With SCAN, we obtain for a two-dimensional (2D) nanosheet of rhombohedral CdCl2 (cadmium(II) chloride) (R-3m, #166) (3L) (remark: doubtful) a hole effective mass (harmonic mean over directions) of 1.111 m₀.
With DFT-PBEsol, we obtain for orthorhombic CsKPb2Br6 (Amm2, #38) a hole effective mass (harmonic mean over directions) of 0.262 m₀.
Calculations on a two-dimensional (2D) nanosheet of monoclinic Zr2Se3S (Cm, #8) (number of layers: 1) with DFT-r2SCAN yield a hole effective mass (harmonic mean over directions) of 0.206 m₀.
With optB86b-vdW, we obtain for triclinic ScGaGeSiO7 (P1, #1) a hole effective mass (harmonic mean over directions) of 2.947 m₀.